Computed values

Compound & Symmetry & Case & Method & Calculated direct gap E$_{g}$,dir [eV] & measured \\
\hline
WMo$_{3}$S$_{6}$Se$_{2}$ & Pm, no. 6 & - & PBE0@PBE & 2.577 & - \\
ZnSiN2 & P3m1 & at 3 GPa & LDA (VWN) & 0.799 & - \\
Cs3LuI3Br3 & R3m & at 1 GPa & DFT-PBEsol & 3.725 & - \\
ZnInAlO$_{4}$ & R3m, no. 160 & - & PBEsol+U & 2.304 & - \\
ZrTiSnSe$_{6}$ & - & ultrathin sheet & DFT (r2SCAN) & 0.777 & - \\
LaAgTa$_{2}$O$_{7}$ & I-4m2, no. 119 & -2% axial strain in the [110] direction & optB88-vdW & 1.346 & - \\
Y2GaBN4 & P3m1 & at 3 GPa & HSE06@PBE & 2.026 & - \\
Fe2P-type barium chloride & - & -2% axial strain in the [0001] direction & PBE0@PBE & 6.500 & - \\
SiC & P3m1 & +3% biaxial strain in the (10-10) plane & GFN1-xTB (tight binding) & 2.842 & unstrained SiC (cubic, F-43m): smallest direct gap = 6.0 eV (300 K) \\
B1 magnesium sulfide & - & - & DFT (LDA) & 3.837 & - \\
LiBiO$_{2}$ & P4mm, no. 99 & - & vdW-DF2 & 1.717 & - \\
SnZnO$_{2}$ & P3m1, no. 156 & - & HSE03 & 0.797 & - \\